Computed values

ScRh6Ir [P4/mmm] was studied in DFT (r2SCAN), where its interband ε2 (0.5 eV) equals 155, its interband ε2 (0.75 eV) equals 102, its interband ε2 (1 eV) equals 73, its interband ε2 (1.25 eV) equals 56, its interband ε2 (1.5 eV) equals 49 and its interband ε2 (2 eV) equals 35. Ba2Ir7O18 [P-1] was studied in DFT (r2SCAN), where its net magnetic moment equals 0.00 μB per atom. Within DFT (r2SCAN), Ca2Fe5B4 [Fmmm] is found to have a states at the Fermi level per eV per atom of its element (Ca 3d) of 0.17, a states at the Fermi level per eV per atom of its element (Fe 3d) of 0.64 and a states at the Fermi level per eV per atom of its element (B 2p) of 0.13. Sb2TeCl [R-3m] was studied in r²SCAN+rVV10, where its electrons per atom (filled shells, Sb 5s) equals 1.9, its band centre from the valence band top (filled shells, Sb 5s) equals -8.92 eV, its electrons per atom (filled shells, Sb 5p) equals 2.8, its band centre from the valence band top (filled shells, Sb 5p) equals -3.49 eV, its electrons per atom (filled shells, Te 5s) equals 1.9 and its band centre from the valence band top (filled shells, Te 5s) equals -11.96 eV. Within DFT (r2SCAN), CaIrSi3 [I4mm] is found to have a formation energy of -0.67 eV per atom. Within r²SCAN+rVV10 shifted to the HSE06 gap, LiCaYBr6 [P-31c] is found to have a refractive index at long wavelengths of 1.84, an electronic permittivity of 3.40, a refractive index at 589 nm of 1.88, a birefringence at long wavelengths of 0.010, a birefringence at 589 nm of 0.011 and a Abbe number of 31. La3Al5O12 [Ia-3d] was studied in r²SCAN shifted to the HSE06 gap, where its onset of direct absorption at 10 per μm equals 7.21 eV, its direct absorption at 589 nm equals 0.00 per μm and its efficiency of an ideal solar cell 0.5 μm thick by direct absorption equals 0.0 %. CeYb3S6 [P2_1/m] was studied in r²SCAN+rVV10, where its sizes of spin moments (with spin-orbit coupling, Ce) equals 0.43 μB, its sizes of spin moments (with spin-orbit coupling, Yb) equals 0.59 μB and its net spin moment (with spin-orbit coupling) equals 1.67 μB per formula unit. Within DFT (r2SCAN), BaHfWN4 [P2_1/m] is found to have a nearest neighbours (W–N) of 1.79 Å, a nearest neighbours (Hf–N) of 2.13 Å and a nearest neighbours (Ba–N) of 2.56 Å. (C4N2S6F4)(AsF6)2 [P-1] was studied in DFT (r2SCAN), where its r2SCAN gap without the coupling equals 0.93 eV. MgAg4Zn8 [Pmm2] was studied in DFT (r2SCAN), where its field gradient Vzz (Mg) equals 1.58 ×10²¹ V/m², its field gradient's asymmetry (Mg) equals 0.02, its quadrupole coupling size (Mg) equals 7.61 MHz and its highest NQR line (Mg) equals 2.28 MHz. IrH2F6 [P2_1/c] was studied in r²SCAN+rVV10, where its energy above hull equals 30 meV/atom, its cohesive energy equals 3.55 eV/atom, its density equals 5.33 g/cm³, its formation energy with spin-orbit coupling equals -1.620 eV/atom and its cohesive energy with spin-orbit coupling equals 3.49 eV/atom. KNaNpSe3 [P2_1/m] was studied in r²SCAN+rVV10, where its sizes of spin moments (with spin-orbit coupling, Np) equals 2.83 μB. Ca2BiTaO6 [Cmc21] was studied in r²SCAN shifted to the HSE06 gap+SOC, where its refractive index at long wavelengths equals 1.98, its electronic permittivity equals 3.91, its refractive index at 589 nm equals 2.03, its birefringence at long wavelengths equals 0.105, its birefringence at 589 nm equals 0.119 and its Abbe number equals 28. Ta5W4Ir [P4/mmm] was studied in DFT (r2SCAN), where its nearest neighbours (Ta–W) equals 2.76 Å and its nearest neighbours (Ta–Ir) equals 2.78 Å. Within r²SCAN+rVV10, Sn4SI6 [C2/m] is found to have an electron mass (along b) of 0.22 m_e and an electron mass (along a) of 0.43 m_e. caesium hexachloroniobate(V) [C2/c] was studied in r²SCAN+rVV10, where its volume equals 28.1 Å³ per atom. CaPt4Al6 [P-6m2] was studied in DFT (r2SCAN), where its states at Fermi level with spin-orbit coupling equals 0.39 per eV per atom and its cohesive energy with spin-orbit coupling equals 5.04 eV/atom. TiPd6Au2 [Fmmm] was studied in DFT (r2SCAN), where its interband ε2 (0.5 eV) equals 54, its interband ε2 (0.75 eV) equals 35, its interband ε2 (1 eV) equals 37, its interband ε2 (1.25 eV) equals 39, its interband ε2 (1.5 eV) equals 39 and its interband ε2 (2 eV) equals 29. ScFeNi2C [P4/mmm] was studied in DFT (r2SCAN), where its electrons per atom (filled shells, C 2p) equals 3.6 and its band centre from the Fermi level (filled shells, C 2p) equals -5.35 eV. RhTe6Cl3 [R-3c] was studied in r²SCAN+rVV10, where its volume equals 29.0 Å³ per atom. Within r²SCAN+U+rVV10, KCdCrCl6 [P-31c] is found to have a mean Bader charge (K) of 0.87 e, a mean Bader charge (Cd) of 1.23 e, a mean Bader charge (Cr) of 1.68 e and a mean Bader charge (Cl) of -0.63 e. TmMnGe [P-62m] was studied in DFT (r2SCAN), where its net moment without 4f moments equals 0.00 μB per formula unit. Within DFT (r2SCAN), Ag3CrCl7 [Cm] is found to have a mean spins with what they induce (Cr) of 2.64 μB.